* pristine (100) surface of TiN, reaction [C8H18O3P]* + Mo(CO)6 → [C8H18O3P]Mo(CO)5* + CO at a full inhibitor layer of octylphosphonic acid (bound by OctPO3H2 → PC8H18O3* + ½ H2; 5.0 per nm²), less one molecule per cell,, 1.78 nm² cell, gas at 10 Pa: transition-state theory on optB88-vdW//r2SCAN+rVV10 (remark: not checked against measurements; from a constrained structure, not a true saddle; the final products' energy is unknown; with estimated vibrations) log10 of the net rate per site in s⁻¹ at 150 °C, ignoring competing reactions -38.0, log10 of the net rate per site in s⁻¹ at 250 °C, ignoring competing reactions -31.1, log10 of the net rate per site in s⁻¹ at 350 °C, ignoring competing reactions -26.4
* amorphous MoO3 with 4.1 OH per nm² (a model of molybdenum's native oxide), reaction O-H* + RuCp2 → O-Ru(C5H5)* + CpH (RuCp2 = bis(cyclopentadienyl)ruthenium), 1.46 nm² cell: optB88-vdW//r2SCAN+rVV10 (remark: r2SCAN+rVV10 missed its lab check on barriers; a structure isn't fully relaxed; an electron probably moves on adsorption; from a constrained structure, not a true saddle; its electronic state is in doubt; one patch of a glass that a learned potential made; the adsorbed molecule is an ion) barrier height measured from the adsorbed state 1.93 eV